Simulation summary

PBEsol ΔSCF on r2SCAN+rVV10 geometries gives a C atom (in C6H16N, which has no bond to the surface; bonded to 3 H and C; one of 3 alike) of reacted NEt3 (turned into C6H16N (with H from the slab, with no bond to the surface)) on non-crystalline SiO2 carrying 4.1 OH per nm² of surface (coverage = 0.69/nm2) (remark: not checked against measurements; one small patch, and a learned potential made the glass; the surface is metastable, as it has a lower form; other products may be lower) a core-level C 1s binding-energy shift (relative to C bonded to 3 H and C in gaseous NEt3) of 0.42 eV.